| crystal | symmetry | theory | calculated band gap [eV] |
|---|---|---|---|
| rhombohedral carbon dioxide | R3̄m | HSE06 hybrid DFT | 8.49 |